r²SCAN gives rhombohedral Al₉ErNi₃(10-17) (R32, rhombohedral) (treated as non-magnetic) a surface energy of 1.83 J/m².
r2SCAN, with independent particles gives tetragonal AlGaPd₆ (P4/mmm, tetragonal) a film's extinction coefficient k at 365 nm of 2.93 and a film's refractive index n at 365 nm of 1.64.
r2SCANh predicts that hexagonal BiInO₂ (P6₃/mmc, hexagonal) has a formation energy of -1.33 eV per atom.
r²SCAN predicts that hexagonal Ge₄PrRh₆ (P-6m2, hexagonal) (remark: 4f moments left out) has a net magnetic moment of 0.00 μB per atom.
r²SCAN gives tetragonal HfNi₂ (I4/mmm, tetragonal) a root-mean-square Fermi velocity of 3.87 10⁵ m/s, a plasma frequency along a of 5.25 eV, a plasma frequency along b of 5.25 eV and a plasma frequency along c of 3.23 eV.
r2SCAN+rVV10 gives tetragonal Al₂GeN₄Zn (I-42m, tetragonal) a density of 4.77 g/cm³, an energy above competing phases of 9 meV/atom and a cohesive energy of 5.08 eV/atom.
Boltzmann equation in the hybrid HSE06 predicts that trigonal Cu₂GeS₄Sr (P3₂21, trigonal) has a share of the lattice thermal conductivity that is tunnelling between modes at 300 K by the Boltzmann equation in HSE06 of 16.01 %, a ratio of the best direction's lattice thermal conductivity to the worst's at 300 K by the Boltzmann equation in HSE06 of 1.13, a lattice thermal conductivity in its worst direction at 300 K by the Boltzmann equation in HSE06 of 1.22 W/(m K), a mean width of the phonons, as a share of their frequency, at 300 K by the Boltzmann equation in HSE06 of 5.01 % and a mean lattice thermal conductivity in HSE06 at 300 K of 1.32 W/(m K).
r²SCAN predicts that rhombohedral NaSe₂Sm (R-3m, rhombohedral) has a lattice thermal conductivity along a at 300 K by the Boltzmann equation in r2SCAN of 4.10 W/(m K), a lattice thermal conductivity along b at 300 K by the Boltzmann equation in r2SCAN of 4.10 W/(m K), a lattice thermal conductivity along c at 300 K by the Boltzmann equation in r2SCAN of 1.31 W/(m K), a free path beyond which half of the heat is carried at 300 K by the Boltzmann equation in r2SCAN of 17.6 nm, a mean lattice thermal conductivity with one isotope of each element at 300 K by the Boltzmann equation in r2SCAN of 3.27 W/(m K) and a share of the heat-carrying phonons' scattering that is by four-phonon collisions at 300 K by the Boltzmann equation in r2SCAN of 13.0 %.
r²SCAN gives rhombohedral AlFe₃Y₂(10-11) (R-3m, rhombohedral) a surface energy of 1.64 J/m².
r2SCAN+rVV10 predicts that Mg2AsN3 (Cmc21) has a formation energy of -0.71 eV per atom.
r2SCAN+rVV10 predicts that rhombohedral CdCN₂ (cadmium carbodiimide) (R-3m, rhombohedral) has a shear modulus of 21 GPa and a Young's modulus of 59 GPa.
Boltzmann equation in r2SCAN gives Bi2Ge3O9 (P63/m) a share of the lattice thermal conductivity that is tunnelling between modes at 300 K by the Boltzmann equation in r2SCAN of 34.98 %, a ratio of the lattice thermal conductivity in r2SCAN at 300 K in the best direction to that in the worst of 1.06, a lattice thermal conductivity in r2SCAN at 300 K in the worst direction of 0.94 W/(m K), a mean width of the phonons, as a share of their frequency, in r2SCAN at 300 K of 6.6 % and a mean lattice thermal conductivity at 300 K by the Boltzmann equation in r2SCAN of 0.97 W/(m K).
r²SCAN predicts that rhombohedral C₄HfUZr₂ (R3m, rhombohedral) has a formation energy of -0.84 eV per atom.
r²SCAN predicts that monoclinic In₆S₇ (hexaindium heptasulfide) (P2₁/m, monoclinic) has a formation energy of -0.71 eV per atom.
r2SCAN0 predicts that tetragonal Sr₁₂Al₁₄O₃₃ (S12A7) (I-4, tetragonal) has a volume of 15.6 Å³ per atom.
r2SCAN+rVV10 gives tetragonal CdHgTe₂ (P-4m2, tetragonal) a lattice thermal conductivity in its best direction at 300 K by the Boltzmann equation in r2SCAN of 0.92 W/(m K).
Boltzmann equation in r2SCAN gives Cu3SbTe4 (I-42m) (remark: without scattering by electrons; metallic, and in good metals electrons carry most of the heat; the lattice part leaves out scattering by electrons, so may be too high) a ratio of the best direction's lattice thermal conductivity to the worst's at 300 K by the Boltzmann equation in r2SCAN of 1.24, a lattice thermal conductivity in its worst direction at 300 K by the Boltzmann equation in r2SCAN of 5.10 W/(m K), a mean lattice thermal conductivity at 300 K by the Boltzmann equation in r2SCAN of 5.91 W/(m K) and a mean lattice thermal conductivity in r2SCAN at 300 K in grains of 20 nm of 1.75 W/(m K). As measured, Cu3SbTe4 (phase not stated) has a thermal conductivity of 5 W/(m K) (300 K).
HSE06+D3 gives rhombohedral AsSbTe₃ (R3m, rhombohedral) a calculated least direct gap of 0.25 eV, a density of 6.89 g/cm³ and an energy above competing phases of 12 meV/atom.
r²SCAN predicts that Sc6FeTe2 (P-62m) has a volume of 22.0 Å³ per atom.
GGA-PBEsol predicts that hexagonal BaCaCd₄ (P6/mmm, hexagonal) has a logarithmic mean energy of the phonons that couple of 6.7 meV, a London penetration depth without defects of 71 nm, a coherence length without defects of 317 nm, a spread of the superconducting gap over the Fermi surface of 51 % and a product of λ and the phonons' mean square energy of 51 meV².
HSE predicts that Zn2Ti3O8 (P4332) (temperature: 300) has a lattice thermal conductivity along c at 300 K by the Boltzmann equation in HSE06 of 9.13 W/(m K).
r2SCAN+rVV10 predicts that orthorhombic Ho₃PbTe₂ (Immm, orthorhombic) has a volume of 28.9 Å³ per atom.
PBE0 predicts that orthorhombic perovskite strontium zirconium trioxide (Pnma, orthorhombic) has a net magnetic moment of 0.00 μB per atom.
r²SCAN gives rhombohedral NbPd₂ScSn₂(11-23) (R3m, rhombohedral) (remark: may be polar) a surface energy of 1.62 J/m².